* demicheleite-(I) (bismuth sulfide iodide): r2SCAN (remark: doubtful) orientationally averaged effective hole mass (harmonic average) 2.281 m_e